DFT results

Sn<sub>4</sub>S<sub>4</sub>SeTe<sub>3</sub> in Cm, no. 8, neutral Te monovacancy (V<sub>Te</sub>) (site 2 of 3), 24-atom cell, from the pure elements
functional: MACE-MPA-0 (machine-learned potential)
remark: doubtful
energy of formation: 0.43 eV

In4AlAs5 in Cm, neutral As vacancy (site 1 of 5), 30-atom cell, from the pure elements
functional: PET-OMat-S (machine-learned potential)
energy of formation: 2.46 eV